Formula; Space group; Case; Theory; Remark; Result
methylated amorphous SiO2 (a model of SiOCH), with 2.8 Si-CH3 and 1.4 OH per nm²; -; reaction O-H* + PCl3 → O-PCl2* + HCl, 1.45 nm² cell; ωB97M-V//r2SCAN+rVV10; "not checked against measurements; one patch of a glass that a learned potential made; the slab may have a lower form"; "ΔEr for forming the adsorbed products from the non-interacting reactants -0.63 eV; reaction energy including product desorption, relative to the separated reactants -0.36 eV; ΔE_des (gaseous product) 0.27 eV"
amorphous InGaZnO4 (cooled at 270 K/ps); -; O atom (bonded to 3 In at 2.03 to 2.28 Å), defect-free, quenched sample 8; LAK on r2SCAN geometries; "such values missed their lab check; a learned potential made the glass"; oxygen-17 quadrupolar coupling C_Q -3.11 MHz
Mo(110), with half a layer of O in threefold hollows (2×1); -; reaction Ru(dmbd)(CO)3 → Ru(dmbd)(CO)2* + CO* (Ru(dmbd)(CO)3 = tricarbonyl(2,3-dimethylbutadiene)ruthenium), 1.12 nm² cell; RPBE//r2SCAN+rVV10; "r2SCAN+rVV10 missed its lab check on barriers; includes a rearrangement of the surface"; transition-state energy relative to the adsorbed state 0.21 eV
amorphous HfO2 with 6.7 OH per nm²; -; "reaction [CHO2]* + HfCl4 → Cl* + [CHO2]HfCl3* at a full inhibitor layer of HCOOH (bound by HCOOH + OH* → CHO2* + H2O; 6.7 per nm²), less one molecule per cell,, 1.19 nm² cell, gas at 10 Pa"; transition-state theory on ωB97M-V//r2SCAN+rVV10; "not checked against measurements; from a constrained structure, not a true saddle; one patch of a glass that a learned potential made; with estimated vibrations"; log10 of the surface reaction rate constant relative to the adsorbed state, k in s⁻¹, T = 250 °C 10.3
AlH2F* → AlH2* + F* on Ru(0001); -; -; optB88-vdW//rev-vdW-DF2; this method puts whole depositions too far uphill; energy of reaction with all species adsorbed separately 1.80 eV
amorphous indium gallium oxide (In:Ga = 1:5 in atomic ratio) with interstitial hydrogen; -; 180-atom cell, configuration 1; DD-PBE0 + transition-state theory with r2SCAN prefactors; "a learned potential made the glass; the activation energy is too high, to judge by measurements"; "activation energy for defect diffusion (charge +1, 100–400 °C) 1.41 eV; common logarithm of the pre-exponential diffusion constant D₀ in cm² s⁻¹, charge state +1, 100 to 400 °C -1.3"
Si; -; Se_Si center, +2 charge state, 1 × 10²⁰ defects per cm³, excluding phonon scattering by free carriers; HSE06 (partly with r2SCAN force constants) + T-matrix and Boltzmann transport; "the same calculation in r2SCAN missed its lab check on dopants that give free carriers; from a small supercell, whose images affect the defect strongly"; "average mass-only phonon-defect scattering rate at 1 THz 0.093 ns⁻¹; average mass-only phonon-defect scattering rate at 1.5 THz 0.57 ns⁻¹; average mass-only phonon-defect scattering rate at 2 THz 2.5 ns⁻¹; average mass-only phonon-defect scattering rate at 3 THz 57 ns⁻¹; average mass-only phonon-defect scattering rate at 4 THz 87 ns⁻¹; average mass-only phonon-defect scattering rate at 6 THz 43 ns⁻¹"
amorphous Al2O3 with 7.2×10¹⁴ OH/cm²; -; inhibitor layer of pinacolborane (bound by HBpin + H* → BC6H12O2* + H2), in-plane cell area 1.11 nm²; r2SCAN+rVV10; "this method missed its lab check on layers' densities and losses; one patch of a glass that a learned potential made; the slab has a lower form"; number of molecules per unit area at saturation (until sites run out or further molecules gain over 0.6 eV less than the first) 2.7 molecules per nm²
CuAl2; I4/mcm; (211) surface, outer planes as cut: Cu/Al/Al/Al at depths of 0.0/0.2/0.5/0.7 Å, axes: 6.0 × 6.0 × 4.9 Å; rev-vdW-DF2; not checked against measurements; surface energy σ 1.3 J m-2
β-Si3N4(0001) surface with 6.0 NH2/nm² and 6.0 NH/nm²; -; reaction N-H* + AlMe3 → N-AlMe2* + CH4 (first ligand exchange), in-plane supercell area 1.50 nm²; rev-vdW-DF2//r2SCAN+rVV10; r2SCAN+rVV10 missed its lab check on barriers; "forward reaction barrier from the adsorbed state 1.10 eV; transition state energy with respect to the isolated reactants -0.20 eV; reverse barrier height with respect to the products in their adsorbed state 1.20 eV"
AlP; F-43m; Te on P's site at the intrinsic stacking fault on (111), charge +1; r2SCAN (VASP); "not checked against measurements; uncertain by about 0.005 eV from the potential step across the fault"; "dopant segregation energy at the site closest to the fault plane, taken from the side of the polar fault with the lower dopant energy, negative values meaning segregation is favored 0.030 eV; minimum segregation energy over sites near the planar fault, for the side of the polar fault on which the defect has the lower energy, negative if bound to the fault -0.012 eV"